Simulation summary

## amorphous multicomponent oxide with In, Ga and Zn cations in a mole ratio of 1:2:1, O atom (bonded to 1 In and 2 Ga at 1.90 to 2.17 Å), defect-free, quenched sample 1
r²SCAN results
remark: such values missed their lab check; a learned potential made the glass
quadrupole coupling C_Q of ¹⁷O: 5.00 MHz
field-gradient asymmetry η: 0.20

## GeH4 adsorbed on bare Rh(111), coverage 1.01 per nm², reacted: split into GeH (on Rh) and 3 × H (on Rh), 3 Ge-H bonds opened
rev-vdW-DF2 results
shortest bond from adsorbate Ge to surface Rh: 2.39 Å

## cyclic fragment cyclo[CCHCHCHCH] on the Si-terminated IrSi(011) slab (cell axes b < a < c)
r²SCAN+rVV10//rev-vdW-DF2 results
remark: the same calculation in rev-vdW-DF2 missed its lab check
formation energy (against CH4(g) and H2(g)): 6.03 eV

## monoclinic hafnium(IV) oxide (No. 14), titanium at an interstitial site (Ti_i), charge -1, spin 1/2, about C1 symmetry, nucleus: Ti with 6 O at 2.05 to 2.64 Å and 3 Hf at 2.51 to 2.79 Å, part of the defect and with the most spin
DD-PBE0 on HSE06 geometries results
net spin on the atom (in its Voronoi cell): 0.472 electrons

## gaseous GeMe2(iPr), name: isopropyldimethylgermanium
ωB97M-V without VV10//ωB97X-D3(BJ) results
dipole moment: 0.52 D

## wurtzite GaN alloyed with Ca and Ti at 25% and 25% of the cation sites, respectively, stress-free, one quasi-random Ga24Ca12Ti12N48 cell
r²SCAN+rVV10 results
mean Born effective charge of N (perpendicular to c): -2.85 e
mean Born effective charge of N (along c): -2.92 e

## boron nitride (No. 216), carbon–hydrogen defect pair (C_B–H_i), charge 0, atom: N with 1 H at 1.27 Å and 3 B at 1.47 Å, 1.3 Å from the defect
r²SCAN results
Bader charge of N (ground state): -2.14 e
change in the Bader charge of N (from the perfect crystal): 0.05 e

## wz-ZnO with La and compensating vacancies on 4.17% and 2.08% of the cation lattice sites, respectively, stress-free, one quasi-random Zn45La2O48 cell, single domain
GGA-PBEsol results
remark: not checked against measurements
piezoelectric constant e33: 1.33 C/m²
piezoelectric constant e31: -0.53 C/m²
piezoelectric constant e15: -0.43 C/m²
piezoelectric constant e31,f of a clamped film: -1.18 C/m²